First-principles data

| Crystal | Symmetry | Case | Theory | Remark | Result |
|---|---|---|---|---|---|
| gaseous Ta(OEt)3 | - | name: triethoxotantalum | ωB97M-V//ωB97X-D3(BJ) | the ion is at best metastable | Ta 6s AO contribution to the excess-electron MO (optimized anion) 4 %; O 2p AO contribution to the excess-electron MO (optimized anion) 4 % |
| diamond cubic elemental silicon | Fd-3m, #227 | Au_Si-Fe_i, global-minimum configuration found for each charge state | hybrid DFT (HSE06) | the spin is unsure | lowest eigenvalue of the elastic dipole tensor in charge state -1, with the Fermi level at the VBM (positive for lattice expansion) 3.4 eV; elastic dipole tensor, middle principal component, q = -1, E_F at VBM, positive if the defect expands the lattice 5.7 eV; maximum principal elastic dipole, charge -1, E_F − E_VBM = 0 (positive for expansion) 8.0 eV |
| zincblende gallium monophosphide | - | point defect Hg_Ga, total magnetic moment 1 μB for q = 0 and 0 μB for q = -1 | DD-r²SCAN | depends on the cell's size; such values missed their lab check | E_rel (q = 0, from the q = -1 geometry) 0.05 eV; Huang–Rhys factor S for relaxation in charge state 0 from the geometry of charge state -1 2.5; ħω_eff, charge state q = 0, along the 0/-1 configuration coordinate 15 meV; E_rel (q = -1, from the q = 0 geometry) 0.07 eV; Huang–Rhys factor S for relaxation in charge state -1 from the geometry of charge state 0 2.9; ħω_eff, charge state q = -1, along the 0/-1 configuration coordinate 18 meV |
| monoclinic gallium sesquioxide | - | Ca_Ga-Fe_Ga, charge +1, spin 3/2, on the Ga site with 6 O at a mean 2.00 Å and the Ga site with 6 O at a mean 2.00 Å, about C1 symmetry, nucleus: Ca with 6 O at 2.14 to 2.35 Å, part of the defect, 3.13 Å from the atom with the most spin | hybrid DFT (HSE06) | the ground state is unsure; the isotropic part lacks core polarization | A_iso(⁴³Ca) -2.12 MHz; anisotropic ⁴³Ca hyperfine constant b (A∥ = a + 2b) -0.49 MHz |
| ordered Mg0.5Zn0.5O | Pmc21, #26 | point defect Er_Zn, atomically ordered alloy | hybrid DFT (HSE06) | - | nearest-neighbour Er–O distance, charge state +1 2.11 Å; magnitude of the Er displacement from its lattice site for defect charge +1 0.11 Å |
| amorphous GaZnO_x (Ga/Zn = 1/1) | - | metal with a share of the trapped electrons at an O vacancy (charge 0) | DFT (r2SCAN) | such values missed their lab check; a learned potential made the glass; some sites include a lasting rearrangement of the glass | ⁷¹Ga nuclear quadrupole coupling constant C_Q (mean absolute value, 38 sites with Ga in that position) 22.7 MHz; min abs(C_Q) of ⁷¹Ga for 38 sites with Ga as that atom 11.6 MHz; ⁷¹Ga nuclear quadrupole coupling constant C_Q (largest absolute value, 38 sites with Ga in that position) 54.1 MHz; SD (1σ) of absolute ⁷¹Ga C_Q values (38 Ga sites) 8.8 MHz |
| bare Pt(111) | - | ordered monolayer of the phosphonic acid C4H11O3P (R-PO(OH)2 → RPO3H* + ½ H2, R = butyl), 4.28 molecules per nm², 2 per cell | BEEF-vdW on rev-vdW-DF2 geometries | not checked against measurements | per-molecule reaction energy ΔE_r (from the uncoated surface and gaseous reactant, ΔE_r < 0 favorable) -0.50 eV; substrate workfunction (WF) before SAM deposition 5.92 eV |
| monoclinic hafnium(IV) oxide | - | Y_Hf-Cu_i, charge +1, spin 1/2, about C1 symmetry, nucleus: Y with 7 O at 2.16 to 2.34 Å, part of the defect, 3.0 Å from the atom with the most spin | PBEsol on HSE06 geometries | hardly checked against measurements for such a metal; the isotropic part lacks core polarization | isotropic part of the ⁸⁹Y hyperfine tensor 1.25 MHz; Y-89 axial HFCC b (A∥ = a_iso + 2b) 0.06 MHz |